Ta2NbNiP2S2 in R3m; PBEsol; formation energy from the elements -0.90 eV atom⁻¹
Mg2MoO5 in P-1; r2SCAN; formation energy from the elements -2.52 eV atom⁻¹
SnP2S7 in C2; r2SCAN+rVV10; formation energy from the elements -0.30 eV atom⁻¹
OsV2O6 in P-421m; r2SCAN; formation energy from the elements -2.11 eV atom⁻¹
Y2VTe5 in Pbcm; r2SCAN+rVV10; formation energy from the elements -1.18 eV atom⁻¹
In2Ge3Sb2 in Pm; HSE06+D3; formation energy from the elements 0.00 eV atom⁻¹
LaB3C3 in Pm-3n; r2SCAN; formation energy from the elements -0.13 eV atom⁻¹
V2MoO6 in P2_1/c; r2SCAN+U; formation energy from the elements -2.32 eV atom⁻¹
V3Fe2C2 in I4/mmm; r2SCAN; formation energy from the elements -0.32 eV atom⁻¹
Mg2NbN3 in Fddd; r2SCAN; formation energy from the elements -1.22 eV atom⁻¹
Ti4MnC3 in P6_3/mmc; r2SCAN; formation energy from the elements -0.77 eV atom⁻¹
MgHfZn2 in P3m1; r2SCAN; formation energy from the elements -0.13 eV atom⁻¹
MnCoIr2 in P4/mmm; r2SCAN; formation energy from the elements -0.16 eV atom⁻¹
Cr6Ga3CN2 in P6_3/mcm; r2SCAN; formation energy from the elements -0.35 eV atom⁻¹
NbCo2CdP3 in Pm; r2SCAN+rVV10; formation energy from the elements -0.57 eV atom⁻¹
CaMoO3 in P-1; r2SCAN; formation energy from the elements -2.52 eV atom⁻¹ [experiment: CaMoO3 (Pnma): formation enthalpy -1238 kJ/mol]